Task: estimate the SCAN+rVV10 result for Sn<sub>2</sub>Ge<sub>2</sub>SSe<sub>3</sub> (R3m, rhombohedral) (uniaxial strain ε = +0.75% along [11-20]).
Answer: calculated minimum direct band gap 0.386 eV

Task: estimate the PET-OMat-S (machine-learned potential) result for Rh<sub>9</sub>CrTa<sub>2</sub> (P-3m1, trigonal).
Answer: second-order elastic constant C<sub>44</sub> 131.7 GPa, VRH Poisson's ratio 0.243, polycrystalline longitudinal sound velocity 5.809 km s⁻¹, shear sound speed (polycrystalline) 3.382 km s⁻¹ and elastic Debye temperature θ<sub>D</sub> 459.5 K